Within PBEsol, a substitutional strontium impurity at the lanthanum site (Sr$_{La}$) in CsRbLa$_2$O$_4$ in #187 (1/8 substitution) is found to have a calculated widest DOS gap near the Fermi level E$_F$ of 3.048 eV and a calculated occupied-unoccupied gap of 0.000 eV.

Within PBEsol, a substitutional bismuth impurity at the tin site (Bi$_{Sn}$) (site 1 of 4) in Au$_3$CuSn$_4$ in #164 (1/24 substitution) is found to have an electronic density of states near the Fermi level (within about 0.4 eV) of 0.358 states/eV per atom.